rev-vdW-DF2 run on the reaction Ru(cod)(CO)3* → Ru(CO)3* + cod* on Ru(0001), cod: 1,5-cyclooctadiene finished: Ru-C bond length in the transition state (breaking bond) = 3.17 Å, ν‡ (magnitude of the imaginary frequency, fixed slab) = 35 cm^-1, transition-state net Bader charge of the adsorbate = -1.41 e, zero-point energy correction to the forward activation energy = -0.14 eV